DFT results

LaPdGe2Si [I4mm] by DFT (PBEsol) -> elastic constant C33 151.6 GPa, elastic constant C44 57.57 GPa, Poisson's ratio (Hill average) 0.306, longitudinal speed of sound in a polycrystal 4.819 km/s, transverse speed of sound in a polycrystal 2.548 km/s, elastic Debye temperature 317.3 K
Ti3Sn [Pm-3m], Sc-on-Ti substitution, 16.7% Sc substitution by optPBE-vdW -> density of states within about 0.4 eV of the Fermi level 1.507 states/eV per atom
Y2MnFe3Ge4 [C222] by DFT (r2SCAN) -> calculated band gap 0.0 eV
PtGaGe [F-43m], (110) surface, 6.3 Å film by v2-sregTM (remark: doubtful) -> density of states within about 0.2 eV of the Fermi level 0.348 states/eV per atom
Zr2Cu2SiGeAs2 [P-4m2] by PET-OMat-S (machine-learned potential) -> volume 17 Å³/atom
SrMg2Y [P4/mmm], neutral vacant Sr site, 32-atom simulation cell, with respect to the elemental phases by BEEF-vdW (remark: doubtful: it includes the strain energy of another functional's geometry) -> defect formation energy 1.7 eV
HfZr3S4Se4 [P3], P-on-S substitution (next to 1 Hf and 2 Zr), sublattice concentration 1/12 by DFT-LDA -> calculated widest gap near the Fermi level 0.405 eV, calculated gap between filled and empty levels 0.000 eV
Fe2Co3Pd3 [P3m1], (11-20) face, d_slab = 4.0 Å by DFT (PBEsol) -> density of states within about 0.2 eV of the Fermi level 1.211 states/eV per atom, spin polarisation near the Fermi level -70.72 %, largest spin moment on one atom 2.984 μB
double perovskite MgLa2GeO6, neutral vacant La site, 30-atom simulation cell, with respect to the elemental phases by WC (remark: doubtful: it includes the strain energy of another functional's geometry) -> defect formation energy 13.2 eV
La2Pd6B [R-3m], C-on-B substitution, sublattice concentration 1/4 by DFT (r2SCAN) -> lattice constant a 5.931 Å, lattice constant c 15.46 Å, mean distance from the doped site to its 6 nearest neighbours 2.168 Å, change in volume per atom -0.148 %
Sr2Ni3 [Cmce], (110) surface, 6.7 Å film by HSE12 -> density of states within about 0.4 eV of the Fermi level 0.422 states/eV per atom
Nb4FeP [P4/mcc], neutral P-on-Fe antisite defect, calculated in a cell of 24 atoms by DFT (r2SCAN) -> density of states within about 0.4 eV of the Fermi level 0.803 states/eV per atom
ZrCoCu2 [I4/mmm] by hybrid DFT (HSE06) -> density of states within about 0.4 eV of the Fermi level 0.261 states/eV per atom
Li2HgSiSe4 [I-42m], (100) face, d_slab = 8.6 Å by DFT-LDA -> ionization energy 4.7 eV
Ca3Mg4Y2, (0001)-oriented slab, film thickness ~10 Å, plane indexed on the ordered lattice, Ba replacing the outermost Ca atoms by SCAN+rVV10 -> density of states within about 0.2 eV of the Fermi level 1.128 states/eV per atom
BaIn2Te4 [P4/nbm] by DFT (PBEsol) -> calculated smallest direct gap 0.721 eV